Computed values

With vdW-DF-C09, we obtain for a neutral Cu-site vacancy in chalcopyrite CuGaS$_{2}$ [I$\bar{4}$2d] (supercell of 32 atoms) a calculated E$_{gap}$ (HOMO-LUMO) of 0.000 eV.
With PBE, we obtain for an As dopant on a S site (next to 1 Hg and 3 Zn) in CdHgS$_{4}$Zn$_{2}$ [P3m1] (biaxial ε$_{∥}$ = +2.4% on (0001), 25% As) a calculated E$_{gap}$ (HOMO-LUMO) of 0.000 eV.
Calculations on a Sb dopant on a Ge site in spinel GeNi$_{2}$O$_{4}$ (sublattice concentration 1/4) with PBEsol (remark: doubtful: the moment doesn't fit the electron count, so bands are partly filled on this k-mesh) yield a calculated E$_{gap}$ (HOMO-LUMO) of 0.000 eV.
Calculations on a neutral Na-on-Li antisite defect in LiNaO$_{6}$Ta$_{2}$ [R3] (supercell of 40 atoms) with HSE06@PBE yield a calculated E$_{gap}$ (HOMO-LUMO) of 5.063 eV.
Calculations on Ge substituting for Bi (next to 1 Al and 3 In) in InAlPBi [Pm] (1 in 8) with r2SCAN yield a calculated E$_{gap}$ (HOMO-LUMO) of 0.000 eV.
Calculations on I substituting for Se (site 2 of 3) in Ga4Se3S [P3m1] (1 in 12) with PBE+D3(BJ) yield a calculated E$_{gap}$ (HOMO-LUMO) of 0.000 eV.
With PBEsol+U, we obtain for a Mn dopant on a Zn site (site 1 of 3) in ordered Mg$_{0.25}$Zn$_{0.75}$O [Cm] (biaxial ε$_{∥}$ = -2.4% on (11$\bar{2}$0), doping level 1/12) a calculated E$_{gap}$ (HOMO-LUMO) of 0.485 eV.
With SCAN, we obtain for an O dopant on a F site in F$_{6}$FeLi$_{3}$ [P$\bar{3}$1m] (dopant: O, 16.7%) a calculated E$_{gap}$ (HOMO-LUMO) of 2.049 eV.